Fe$_{3}$VTi$_{2}$C [I4$_{1}$/amd, tetragonal]; DFT (r2SCAN); atomic volume: 12.3 Å³/atom
TiHgTl$_{2}$Se$_{4}$ [P2/m, monoclinic]; hybrid DFT (HSE06); calculated energy gap: 0.00 eV